{"formula": "orthorhombic CaZr2TeO8", "sg": "Cmmm", "xc": "HSEsol", "calculated Eg (direct) [eV]": 4.507, "directionally averaged hole effective mass (harmonic mean) [mₑ]": 2.059, "VRH shear modulus G [GPa]": 90.98, "Young's modulus (Voigt–Reuss–Hill average) [GPa]": 236.1, "Poisson's ratio (Voigt–Reuss–Hill average)": 0.298, "longitudinal sound speed in the polycrystalline material [km s⁻¹]": 7.718}
{"formula": "trigonal ordered K0.5Na0.5ZnAs", "sg": "P-3m1", "xc": "DFT (r2SCAN)", "volume per atom [Å³/atom]": 23.8}
{"formula": "hexagonal Mg2ZnO3", "sg": "P-6m2", "xc": "rigid-ion Morse (force field)", "volume per atom [Å³/atom]": 11.1}
{"formula": "monoclinic Nb10SnPb", "sg": "C2/m", "xc": "DFT (r2SCAN)", "average distance from Sn to its 14 nearest neighbors [Å]": 3.102, "average distance from Pb to its 14 nearest neighbors [Å]": 3.111}